DFT results

| formula | space group | theory | long-time d-shell moment in the paramagnet (maximum over sites) [μB] | highest instantaneous on-site magnetic moment of the d electrons [μB] | effective mass enhancement |
|---|---|---|---|---|---|
| ZnRh2Ge | No. 225 | PBEsol+DMFT | 0.059 | 1.126 | 1.085 |